Within HSE06 on r2SCAN geometries, a Ga atom (bonded to 4 O; 3.75 Å from the defect) at an O vacancy (charge +2; the missing O was bonded to 1 In and 3 Zn; nearest metals Zn at 2.2 Å, In at 2.2 Å, Zn at 2.4 Å, Zn at 2.5 Å and Zn at 3.3 Å) in InGaZnO4 in the amorphous state (remark: such values missed their lab check; a learned potential made the glass) is found to have a ⁷¹Ga quadrupolar coupling constant C_Q of -7.8 MHz.